Simulation summary

r2SCAN ΔSCF run on cubic Y2O3, oxygen-hafnium pair (O_i–Hf_Y), charge +1, on the Y site with 6 O at 2.25 to 2.33 Å, atom: Y with 7 O at 2.24 to 2.51 Å, 2.5 Å from the defect (remark: such values missed their lab check, which had only other elements) finished: yttrium 3d core-electron binding energy minus its value at the same site in the defect-free lattice = 0.60 eV, Y 3d XPS chemical shift vs. the mean of all yttrium sites in the defect-free crystal = 0.57 eV, initial-state component of the yttrium 3d XPS chemical shift, referenced to the same crystallographic site in the defect-free host = 0.62 eV, core-hole screening component of the yttrium 3d XPS chemical shift vs. the same crystallographic site in the defect-free crystal = -0.02 eV